Simulation summary

When the short-circuited TiN(111)/Pca2_1-Hf0.5Zr0.5O2(001)/TiN(111) heterostructure with each electrode terminated by its Ti plane (8 cation planes thick, ordered alloy, rock-salt TiN strained to fit the film, abrupt single-domain model, polarization counted from cubic fluorite, polarized from bottom to top, with one O vacancy between cation planes 4 and 5 from the bottom, on a site that is fourfold in the bulk, one per 79 Å², neutral cell, planes counted from the interface that the polarization points away from) is calculated with r²SCAN+rVV10 (remark: not checked against measurements; the film became distorted at an interface), the density of states at the Fermi level in cation plane 1 is 0.23 per eV per cation, the density of states at the Fermi level in cation plane 2 is 0.014 per eV per cation, the density of states at the Fermi level in cation plane 3 is 0.0019 per eV per cation, the density of states at the Fermi level in cation plane 4 is 0.00048 per eV per cation, the density of states at the Fermi level in cation plane 5 is 0.0016 per eV per cation and the density of states at the Fermi level in cation plane 6 is 0.017 per eV per cation.